Computed values

r2SCAN on a learned potential's paths run on N-niobium pentoxide (C2/m, no. 12), oxygen vacancy migration, ion charge: -2, path: the easiest finished: migration barrier = 0.59 eV
RPA+ on r2SCAN's orbitals run on BN, C migration by the interstitial mechanism, hexagonal, charge 0, unpaired electrons: 2 (remark: this method missed its lab check) finished: migration barrier (within the (0 0 1) plane) = 0.55 eV
RPA+ on HSE06's orbitals run on 4H-silicon carbide, magnesium diffusing interstitially, +2 charge state (remark: this method missed its lab check) finished: migration barrier (within the (0 0 1) plane) = 2.71 eV
HSE06 run on rutile germanium dioxide (P42/mnm, no. 136), arsenic diffusing interstitially, +5 charge state finished: migration barrier (along [1 0 0]) = 1.46 eV
HSE06 run on zinc-blende ZnSe, copper diffusing interstitially, +1 charge state (remark: this method missed its lab check) finished: migration barrier (in all three dimensions) = 0.30 eV
HSE06 on a learned potential's paths run on NiAg2Ba2O2Se2 (I4/mmm, no. 139), silver vacancy migration, ion charge: 1, path: the easiest finished: migration barrier = 0.15 eV
HSE06 run on zinc-blende ZnS, gold diffusing interstitially, +1 charge state (remark: this method missed its lab check) finished: migration barrier (in all three dimensions) = 0.67 eV
RPA+ on HSE06's orbitals run on corundum alumina, vacancy-assisted diffusion of substitutional nitrogen on oxygen sites, -1 charge state (remark: At the highest saddle the closed shell isn't the lowest electronic state; this method missed its lab check) finished: migration barrier (in all three dimensions) = 5.36 eV